Computed values

Within r2SCAN with semicore states, a Ga atom (bonded to 5 O at 1.84 to 2.29 Å) in a-InGaZnO4 (cooling rate 3 K/ps) (defect-free, quenched sample 4) (remark: such values missed their lab check; a learned potential made the glass) is found to have a ⁷¹Ga quadrupolar coupling constant C_Q of 18.3 MHz.